Simulation summary

formula; case; functional; remark; result
single S impurity on a lattice site in the uppermost plane of the stepped (211) surface of Rh; -; rev-vdW-DF2; this method missed its lab check on pure metals; S-for-Rh substitutional energy with μ(S) = E(H2S, gas) − E(H2, gas) and μ(Rh) = E(solid Rh) per atom -1.92 eV
Cl in place of one Si atom 5.1 Å below the Si-terminated C49-TiSi2(021) surface; axes a < c < b; rev-vdW-DF2; "this method missed its lab check on pure metals; the real surface would probably be partly covered by its own adatoms"; substitution energy ΔE_sub (Cl source: HCl gas minus 0.5 H2, Si sink: solid Si) 2.50 eV
Mg substituting for one Ta atom at a depth of 3.3 Å in Si-terminated TaSi2(10-12); -; BEEF-vdW on rescaled rev-vdW-DF2 geometries; the same calculation in rev-vdW-DF2 missed its lab check on pure metals; "formation energy of substitutional Mg on the Ta site (referenced to the elemental solids) 2.54 eV; ΔE_seg (this site minus the equivalent site at 4.2 Å depth) -0.38 eV"
As substituting for one Nb atom at a depth of 1.2 Å in Si-terminated NbSi2(10-12); As relaxes off the site; BEEF-vdW on rescaled rev-vdW-DF2 geometries; "the same calculation in rev-vdW-DF2 missed its lab check on pure metals; metastable, as a structure with a displaced host atom lies lower"; E_form(As_Nb) with respect to AsH3(g) − 3/2 H2(g) and solid Nb 1.65 eV
O in place of one Si atom 2.7 Å below the Si-terminated hexagonal MoSi2(10-11) surface; O relaxes off the site; r2SCAN+rVV10 on rescaled rev-vdW-DF2 geometries; "the same calculation in rev-vdW-DF2 missed its lab check on pure metals; metastable, as the impurity lies lower away from the site"; "O-for-Si substitutional energy with μ(O) = E(H2O, gas) − E(H2, gas) and μ(Si) = E(solid Si) per atom 2.14 eV; ΔE_seg (this site minus the equivalent site at 4.5 Å depth) -0.97 eV"
Zn in place of one Cu atom 3.7 Å below the Cu(110) surface; -; BEEF-vdW on rescaled rev-vdW-DF2 geometries; the same calculation in rev-vdW-DF2 missed its lab check on pure metals; formation energy of substitutional Zn on the Cu site (referenced to the elemental solids) -0.20 eV
single B impurity on a lattice site in the uppermost plane of the stepped (321) surface of Mo; -; BEEF-vdW on rescaled rev-vdW-DF2 geometries; the same calculation in rev-vdW-DF2 missed its lab check on pure metals; "E_form(B_Mo) with respect to BH3(g) − 3/2 H2(g) and solid Mo -1.39 eV; ΔE_seg (this site minus the equivalent site at 4.0 Å depth) -2.52 eV"
I_Si defect 4.9 Å beneath the Ni/Si-terminated (111) surface of NiSi; axes b < a < c; BEEF-vdW on rescaled rev-vdW-DF2 geometries; the same calculation in rev-vdW-DF2 missed its lab check on pure metals; substitution energy ΔE_sub (I source: HI gas minus 0.5 H2, Si sink: solid Si) 3.50 eV
Ta in place of one Ru atom in the top plane of the stepped Ru(10-15) surface; -; RPBE on rescaled rev-vdW-DF2 geometries; the same calculation in rev-vdW-DF2 missed its lab check on pure metals; "formation energy of substitutional Ta on the Ru site (referenced to the elemental solids) -0.83 eV; ΔE_seg (this site minus the equivalent site at 3.9 Å depth) 0.05 eV"
Nb substituting for one Co atom at a depth of 0.7 Å in Si-terminated CoSi2(111); -; BEEF-vdW on rescaled rev-vdW-DF2 geometries; "the same calculation in rev-vdW-DF2 missed its lab check on pure metals; the thin clean slab is slightly more stable with its upper planes slid"; "Nb-for-Co substitutional energy E_subst (reference states: pure solid Nb, pure ferromagnetic solid Co) 1.19 eV; ΔE_seg (this site minus the equivalent site at 3.8 Å depth) -0.71 eV"